First-principles data

Calculations on interstitial P in zinc-blende InP [F-43m] (charge +1) with r2SCAN yield a 2-atom average of the In net atomic charge (Bader) at 4.0 Å from the defect center of 0.81 e, a 2-atom average of the In net atomic charge (Bader) at 4.2 Å from the defect center of 0.84 e, a 2-atom average of the In net atomic charge (Bader) at 4.4 Å from the defect center of 0.81 e, a Bader charge on a single In atom at 4.5 Å from the defect centre of 0.83 e, a 2-atom average of the In net atomic charge (Bader) at 4.6 Å from the defect center of 0.82 e and a 2-atom average of the P net atomic charge (Bader) at 4.6 Å from the defect center of -0.81 e.